At the PBEsol level, NbVMo (No. 156) shows an electron-phonon resistivity at 300 K of 11.9 μΩ cm.

According to r2SCAN, Zr2GeSi2 (No. 15) has an electron-phonon resistivity at 300 K of 66.7 μΩ cm.